Calculated properties

With RPBE//rev-vdW-DF2, we obtain for the reaction SiH3CH3* → CH3* + SiH3* on Si-terminated PtSi(011) (axes b < a < c) precovered with 5.1 F per nm² (1.58 nm² cell) (remark: it binds differently on the clean surface) a transition-state destabilization relative to the clean surface, both energies referenced to the gas (positive = less stable) of 1.07 eV.
Calculations on the reaction Ru(C6H6)(chd)* → Ru(cyclo[CCHCHCHCHCH])(chd)* + H* on Al-terminated RuAl(100) precovered with 14.9 Al per nm² (1.61 nm² cell, chd: 1,3-cyclohexadiene) with harmonic transition-state theory on RPBE//rev-vdW-DF2 (remark: the layer is metastable; may be too fast, as any rise to the separated fragments isn't counted; the reactant is unbound in this method, so this means little) yield a log10 of the forward rate coefficient in s⁻¹ at 200 °C of 0.4, a log10 of the forward rate coefficient in s⁻¹ at 300 °C of 2.5 and a log10 of the forward rate coefficient in s⁻¹ at 400 °C of 3.9.
With HSE06 hybrid DFT, we obtain for a tellurium substitutional on oxygen (TeO) in bixbyite indium sesquioxide in Ia-3 (charge +1, spin 1/2, about C1 symmetry, nucleus: O with 3 In at 2.18 to 2.22 Å and 1 Te at 2.25 Å, 2.25 Å from the atom with the most spin) (remark: this charge is never the stable one) a p-orbital spin population in the atom's PAW sphere of 0.220 electrons.
Calculations on an ordered monolayer of the alcohol C8H18O (R-OH → RO* + H*, R = octyl, H* on a surface anion) on pristine (10-10) face of AlN (packing density 2.59 molecules/nm², 2 per supercell) with optB88-vdW on rev-vdW-DF2 geometries (remark: this kind of calculation missed its lab check; such changes were mostly too negative) yield a work function shift ΔΦ on coating (vacuum-level step, excluding band bending) of -0.35 eV.